r2SCAN gives the NaGeP (11-20) surface in #186 (9.0 Å thick film) a conduction band minimum below the vacuum level of 3.4 eV.
HISS+SOC gives the Fr2SnI4 (100) surface in #139 (9.2 Å thick film) a conduction band minimum below the vacuum level of 3.4 eV.
HSE06 gives a sheet of MnS2 in P-3m1 (2 layers) (remark: doubtful) a conduction band minimum below the vacuum level of 5.6 eV.
HSE06 gives the BeZn3SeTe3 (010) surface in #8 (4.1 Å thick film) a conduction band minimum below the vacuum level of 2.5 eV.
HISS gives the (001) surface of Pb4CdS5 in I4/m (5.9 Å film) a conduction band minimum below the vacuum level of 2.6 eV.
LDA gives the (110) surface of MnGe4Se5 in I4 (12.3 Å film) a conduction band minimum below the vacuum level of 4.1 eV.
r2SCAN+D3(BJ) predicts that a sheet of HfZrV2S8 in C2/m (2 layers) has a conduction band minimum below the vacuum level of 6.1 eV.
r2SCAN gives a (100) surface slab of SrZnAsF (roughly 8 Å in thickness, outermost As sites occupied by Bi) a conduction band minimum below the vacuum level of 2.5 eV.
LDA predicts that a 2D form of Sb2S3 in #2 (1 layer thick) has a conduction band minimum below the vacuum level of 3.6 eV.
LDA gives a 2D form of WMoSSe3 in #11 (2L) a conduction band minimum below the vacuum level of 4.0 eV.
PBEsol gives the RbAmO2F2 (11-20) surface in #166 (4.2 Å thick film) a conduction band minimum below the vacuum level of 3.4 eV.
MS2 gives the β-PbO2 (100) surface (12.5 Å thick film) a conduction band minimum below the vacuum level of 7.4 eV.
HSE12s predicts that a 2D form of HfSSe in #15 (1 layer thick) has a conduction band minimum below the vacuum level of 5.0 eV.
PBEsol gives the CdZn3S2Te2 (11-20) surface in #156 (10.3 Å thick film) a conduction band minimum below the vacuum level of 3.9 eV.
HSE06 gives the K2MgGeSe4 (100) surface in #121 (11.9 Å thick film) a conduction band minimum below the vacuum level of 3.2 eV.
PBEsol predicts that the RbKNaSb (10-10) surface in #164 (14.6 Å thick film) has a conduction band minimum below the vacuum level of 1.6 eV.
HSE06 predicts that the (11-20) surface of BaBePH in P3m1 (6.0 Å film) has a conduction band minimum below the vacuum level of 2.2 eV.
r2SCAN+D4+SOC gives the CsIBr2 (10-10) surface in #166 (11.1 Å thick film) a conduction band minimum below the vacuum level of 3.8 eV.
TASK gives the (010) surface of Cd2ZnSe3 in Imm2 (18.9 Å film) a conduction band minimum below the vacuum level of 3.5 eV.
HISS predicts that the SnS (001) surface in #129 (11.8 Å thick film) has a conduction band minimum below the vacuum level of 3.3 eV. When SnS (Pnma) is measured, the electron affinity is 3.65 eV (single crystal, 300 K, XPS and IPES).
HSE06 gives the ZnSiSb2 (110) surface in #122 (8.5 Å thick film) a conduction band minimum below the vacuum level of 4.4 eV.
LDA predicts that a 2D form of ordered In0.5Ga0.5S in #8 (3L) (remark: doubtful) has a conduction band minimum below the vacuum level of 4.0 eV.
PBEsol gives the (001) surface of ScSe2 in C2/m (5.2 Å film) a conduction band minimum below the vacuum level of 4.3 eV.
PBEsol predicts that the ZrGe2O6 (11-20) surface in #162 (9.8 Å thick film) has a conduction band minimum below the vacuum level of 4.0 eV.